Simulation summary

IrGa2 [Cmcm, No. 63], 193Ir nuclear gamma resonance (NGR) spectrum / r2SCAN meta-GGA / average Mössbauer isomer shift (IS) referenced to iridium metal: -0.21 mm/s
BaLa8Ir4 [C2/m, No. 12], 193Ir nuclear gamma resonance (NGR) spectrum / r2SCAN meta-GGA / average Mössbauer isomer shift (IS) referenced to iridium metal: 3.70 mm/s
PdIr2S4 [Pnma, No. 62], 193Ir nuclear gamma resonance (NGR) spectrum / r2SCAN meta-GGA / average Mössbauer isomer shift (IS) referenced to iridium metal: -0.53 mm/s
Ti5FeIr4 [P4/mmm, No. 123], 193Ir nuclear gamma resonance (NGR) spectrum / r2SCAN meta-GGA / average Mössbauer isomer shift (IS) referenced to iridium metal: 1.30 mm/s